r2SCAN+rVV10 run on BaPdBiH in P3m1, (10-11) surface, another cut finished: surface energy = 0.61 J/m²